First-principles data

transition-state theory on r2SCAN+rVV10 predicts that the reaction O-H* + Hf(NO3)4 → O-Hf(NO3)3* + HNO3 on OH-terminated amorphous SiO2 (4.1 OH nm⁻²) (1.45 nm² surface unit cell, gas-phase pressure of 10 Pa) (remark: this method missed its lab check on sticking probabilities; one patch of a glass that a learned potential made; the slab has a lower form) has an Arrhenius activation energy of the surface reaction starting from the adsorbed state at 250 °C of 1.11 eV, a log₁₀ of the Arrhenius prefactor for the surface reaction starting from the adsorbed state, in s⁻¹, at 250 °C of 14.6, a log10 of the forward rate constant from the adsorbed state (s⁻¹) at 250 °C of 3.8, a common logarithm of the rate coefficient for the reverse process (per second) at 250 °C of 7.7 and a log10 γ (γ = reaction probability per collision) at 250 °C of -2.6.